amorphous phase of Ga2O3, reaction Ga-O + H2S → Ga-SH + H-O of one molecule with one Ga-O bond, product state at one 1.91 Å bond chosen for a low-energy transition state, attacked Ga bonded to 5 O, leaving O bonded to 3 Ga at 120° and 121° to that bond
functional: r2SCAN+rVV10
remark: a learned potential made the glass; other bonds change too; the attacked bond doesn't fully break
distance from the attacked Ga to the leaving O: 2.16 Å
distance from the attacked Ga to the molecule's S: 2.34 Å
distance from the molecule's S to the transferred H: 3.71 Å
distance from the leaving O to the transferred H: 0.99 Å